DFT results

## tetragonal Ga₂AlAs₂P in I4̄m2, No. 119, As_Al⁰ defect, 30-atom cell, from the pure elements
SCAN results
remark: doubtful: it includes the strain energy of another functional's geometry
defect formation enthalpy ΔHf: 2.7 eV

## monoclinic Hf₂TiN₂ in P2/m, No. 10
DFT (PBEsol) results
near-Fermi-level density of states (DOS, window half-width ≈ 0.4 eV): 0.448 states/eV per atom